C3H8N2S2 in P21/c, #14 by r²SCAN+rVV10 → NN H–N separation 1.02 Å, NN C–H separation 1.09 Å, NN C–N separation 1.34 Å, NN C–S separation 1.71 Å
Cu7In3 in P-1, #2 by r2SCAN meta-GGA → Cu–Cu nearest-neighbor distance 2.47 Å, NN Cu–In separation 2.58 Å
CsHf2Cl9 in P2/c, #13 by r²SCAN+rVV10 → NN Hf–Cl separation 2.33 Å, NN Cs–Cl separation 3.57 Å
C6H22Cl4N2Sn in P-1, #2 by r²SCAN+rVV10 → NN N–H separation 1.03 Å, NN H–C separation 1.09 Å, NN Sn–C separation 2.13 Å, NN H–Cl separation 2.14 Å
FeCoGaSi in F-43m by r2SCAN meta-GGA → NN Co–Ga separation 2.43 Å, NN Fe–Ga separation 2.43 Å, NN Fe–Si separation 2.43 Å
Na2Cd(SO4)2·2H2O in P21/c, #14 by r2SCAN meta-GGA → NN H–O separation 0.98 Å, NN S–O separation 1.47 Å, NN Cd–O separation 2.26 Å, NN Na–O separation 2.35 Å
Y4BiAs2Te in P2/m, #10 by r²SCAN+rVV10 → NN Y–As separation 2.89 Å, NN Y–Bi separation 3.10 Å, NN Y–Te separation 3.12 Å
ThHg2 in P63/mmc, #194 by r2SCAN meta-GGA → Hg–Hg nearest-neighbor distance 2.88 Å, NN Th–Hg separation 3.21 Å
Tl4Dy3ScS8 in R-3m by r²SCAN+rVV10 → NN Sc–S separation 2.64 Å, NN Dy–S separation 2.72 Å, NN Tl–S separation 3.18 Å
Ba3Nb2S7 in I4/mmm, #139 by r²SCAN+rVV10 → NN Nb–S separation 2.41 Å, NN Ba–S separation 3.08 Å
YbSn in P4/mmm by r2SCAN meta-GGA → NN Yb–Sn separation 3.29 Å
Rb5ThF9 in Cmc21 by r2SCAN meta-GGA → NN Th–F separation 2.31 Å, NN Rb–F separation 2.73 Å
K2NaGaSb2 in Ibam, #72 by r²SCAN+rVV10 → NN Ga–Sb separation 2.75 Å, NN Na–Sb separation 3.12 Å, NN K–Sb separation 3.47 Å
RaSr2Te3 in P-3m1, #164 by r²SCAN+rVV10 → NN Sr–Te separation 3.36 Å, NN Ra–Te separation 3.55 Å
Na4Ga3Ge3O12(BH4) in P-43n, #218 by r2SCAN meta-GGA → NN H–B separation 1.22 Å, NN Ge–O separation 1.75 Å, NN Ga–O separation 1.83 Å, NN Na–O separation 2.29 Å
Ba2Au4InBi3 in P-4m2, #115 by r²SCAN+rVV10 → NN Au–Bi separation 2.79 Å, NN Au–In separation 2.85 Å, NN Ba–Au separation 3.66 Å
MnNiAs2 in Pmn21, #31 by r2SCAN meta-GGA → NN Ni–As separation 2.42 Å, NN Mn–As separation 2.46 Å
LaNiAu2 in Cmcm, #63 by r2SCAN meta-GGA → NN Ni–Au separation 2.66 Å, NN La–Ni separation 2.82 Å
Rb2CeMnO4 in P2/m by r²SCAN+U → NN Ce–O separation 2.20 Å, NN Mn–O separation 2.26 Å, NN Rb–O separation 2.84 Å
dichromium carbide in Pnma, #62 by r2SCAN meta-GGA → NN Cr–C separation 2.06 Å
Nb3MoMn2 in P4/mmm, #123 by r2SCAN meta-GGA → NN Nb–Mn separation 2.71 Å, NN Nb–Mo separation 2.74 Å
sillenite Bi12GaO20 by r2SCAN meta-GGA → NN Ga–O separation 1.87 Å, NN Bi–O separation 2.07 Å
Ra3Ti2S7 in I4/mmm by r²SCAN+rVV10 → NN Ti–S separation 2.41 Å, NN Ra–S separation 3.25 Å
Zr4MnFe3 in P4/mmm, #123 by r2SCAN meta-GGA → NN Zr–Fe separation 2.74 Å, NN Zr–Mn separation 2.91 Å
NdCuAl3 in I4mm by r2SCAN meta-GGA → NN Cu–Al separation 2.38 Å, NN Nd–Al separation 3.14 Å
TiV2W in P4/mmm, #123 by r2SCAN meta-GGA → NN Ti–V separation 2.68 Å, NN V–W separation 2.68 Å
Rb2NpF6 in P-31m by r2SCAN meta-GGA → NN Np–F separation 2.18 Å, NN Rb–F separation 2.80 Å
Ca2Pt3ZnSn4 in P-4m2 by r2SCAN meta-GGA → NN Pt–Sn separation 2.61 Å, NN Zn–Sn separation 2.69 Å, NN Ca–Sn separation 3.39 Å
Cs3RbSc2Br9 in P-3m1, #164 by r²SCAN+rVV10 → NN Sc–Br separation 2.62 Å, NN Rb–Br separation 3.23 Å, NN Cs–Br separation 3.80 Å
FeCm4OS6 in P63mc by r2SCAN meta-GGA → Cm–O nearest-neighbor distance 2.30 Å, NN Fe–S separation 2.46 Å, Cm–S nearest-neighbor distance 2.72 Å
Ba3PdTe2O9 in P-3m1, #164 by r2SCAN meta-GGA → NN Te–O separation 1.95 Å, NN Pd–O separation 2.23 Å, NN Ba–O separation 2.95 Å
Zr3NbO in Pm-3m, #221 by r2SCAN meta-GGA → NN Zr–O separation 2.24 Å, NN Zr–Nb separation 3.17 Å